Calculated properties

## tetragonal HfSnSi$_2$O$_8$ (I$\bar{4}$m2)
r2SCAN+rVV10 results
remark: doubtful: it includes the strain energy of another functional's geometry
mixing enthalpy with respect to I41/amd HfSiO$_4$ and I41/amd SnSiO$_4$: -3.237 meV/atom